Calculated properties

Task: estimate the PBE result for the (10-10) surface plane of MoGe (No. 191) (10.9 Å film).
Answer: surface formation energy 1.70 J/m^2

Q: What does LDA give for a neutral Al vacancy (site 1 of 3) in Ga3Al3PSb5 (P3m1) (36-atom cell, from the pure elements) (remark: doubtful)?
A: The ΔEf is 2.12 eV.

Task: estimate the SevenNet-0 (machine-learned potential) result for TiNi8GeSi6 (No. 146).
Answer: formation enthalpy -0.50 eV per atom

Q: What does PBE give for VNb3 (No. 225)?
A: The B0 is 170 GPa.